Computed values

CsNdNb2O7 (Pmc21) by HSE06 hybrid DFT -> phonon thermal conductivity in the direction of highest conductivity at 300 K from HSE06 Boltzmann transport calculations 3.25 W/(m K)
Cu2GaAlS4 (I-4), temperature: 300 by HSE06 hybrid DFT -> phonon thermal conductivity in the direction of highest conductivity at 300 K from HSE06 Boltzmann transport calculations 7.09 W/(m K), mean lattice contribution to the thermal conductivity at 300 K with all elements monoisotopic (Boltzmann equation, HSE06) 6.88 W/(m K), 4-phonon scattering normalised by total scattering for heat-transporting modes at 300 K (phonon Boltzmann equation, HSE06 hybrid DFT) 12.9 %, phonon mean free path at which the normalized cumulative κ_L reaches 0.5 (BTE with HSE06, T = 300 K) 254.8 nm, BTE-calculated a-axis lattice thermal conductivity κ_L at T = 300 K at the HSE06 level 6.74 W/(m K), lattice thermal conductivity along the b axis at 300 K from the Boltzmann transport equation with HSE06 6.74 W/(m K)